## thallium barium niobium oxide (TlBa2NbO6) (space group I4/m, #87), (100) face
r²SCAN results
ionization energy: 6.0 eV

## (3-10) Ag3Bi2NaNi4O24V6 surface (space group P-1, #2)
r2SCAN+U results
ionization energy: 6.7 eV

## PN2H (space group P212121), (100) surface
r2SCAN+rVV10 results
ionization energy: 5.2 eV

## sodium bismuth tantalum oxide (NaBi2TaO6) (space group Pa-3, #205), (100) face
r²SCAN results
ionization energy: 6.4 eV

## Ag2Cd2GaAsSe6 (space group Cm), (010) surface
r²SCAN results
ionization energy: 5.5 eV

## Ra2Sn intermetallic (space group Fm-3m, #225), (111) face
r²SCAN results
ionization energy: 2.1 eV

## Bi2CdS4 (space group R-3m), (0001) surface
r2SCAN+D4 results
ionization energy: 6.5 eV

## ZnAlAsSe (space group R3m), (11-20) surface
r2SCAN+rVV10 results
ionization energy: 5.8 eV

## (100) GeS3Si surface (space group P2_1/c, #14)
r2SCAN+rVV10 results
ionization energy: 6.1 eV

## gadolinium bismuth iron oxide (GdBiFe2O6) (space group Pm, #6), (010) face
r²SCAN results
ionization energy: 4.8 eV

## yttrium bismuth oxide (Y2BiO2) (space group Cmce, #64), (112) face
r2SCAN+rVV10 results
ionization energy: 3.4 eV

## (100) AsCsF2O surface (space group P2_12_12_1, #19)
r²SCAN results
ionization energy: 5.3 eV

## Cs2ZnPb intermetallic (space group P4_2/m, #84), (001) face
r²SCAN results
ionization energy: 1.6 eV

## (111) O8PoTh3 surface (space group Pm-3m, #221)
r²SCAN results
ionization energy: 5.9 eV

## SeCl2 (space group P212121), (001) surface
r2SCAN+D4 results
ionization energy: 6.2 eV

## (201) Pd2PoRb4SSe2 surface (space group Pmma, #51)
r2SCAN+rVV10 results
ionization energy: 3.0 eV

## (001) Cl2F3LiMoO surface (space group C2/m, #12)
r2SCAN+rVV10 results
ionization energy: 8.1 eV

## (11-20) 4H-aluminum nitride surface
r2SCAN+rVV10 results
ionization energy: 5.9 eV

## (110) BeS3Si surface (space group C222_1, #20)
r2SCAN+rVV10 results
ionization energy: 6.5 eV

## barium calcium silicide (BaCaSi) (space group Pnma, #62), (101) face
r²SCAN results
ionization energy: 2.3 eV

## MnIn2O4 (space group Fd-3m), (100) surface
r2SCAN+U results
ionization energy: 5.0 eV

## lithium tin antimonide (LiSnSb) (space group P4/nmm, #129), (101) face
r²SCAN results
ionization energy: 3.9 eV

## (110) chalcopyrite-type BeP2Si surface
r²SCAN results
ionization energy: 5.8 eV

## (11-20) Cd5SSe4 surface (space group P3m1, #156)
r2SCAN+rVV10 results
ionization energy: 6.1 eV

## (001) yttrium oxytelluride surface (space group I4/mmm, #139)
r²SCAN results
ionization energy: 6.2 eV

## (101) germanium difluoride surface (space group P2_12_12_1, #19)
r2SCAN+D4 results
ionization energy: 6.9 eV

## BeGaAsTe (space group Pmn21), (010) surface
r2SCAN+rVV10 results
ionization energy: 5.2 eV

## (100) Hf3K2O8 surface (space group P2_1/m, #11)
r²SCAN results
ionization energy: 3.8 eV

## cadmium zinc bromide (Cd3Zn5Br16) (space group C2, #5), (100) face
r²SCAN results
ionization energy: 6.8 eV

## Ba2GeO4 (space group P21/c), (001) surface
r²SCAN results
ionization energy: 4.4 eV

## rubidium niobium oxide (RbNb3O8) (space group P2_1/m, #11), (100) face
r²SCAN results
ionization energy: 7.0 eV

## (100) L-antimony(III) oxyfluoride surface
r²SCAN results
ionization energy: 5.8 eV